First-principles data

monoclinic zirconia, defect pair of Ga incorporated on the Zr sublattice and an O vacancy (Ga_Zr–V_O), charge 0, spin 1/2, on the O site with 3 Zr at a mean 2.09 Å, about C1 symmetry, nucleus: O with 1 Ga at 2.01 Å and 2 Zr at 2.04 to 2.07 Å, 3.67 Å from the atom with the most spin by hybrid DFT (HSE06) (remark: this charge is never the stable one) → net p spin on the atom (in its PAW sphere) 0.016 electrons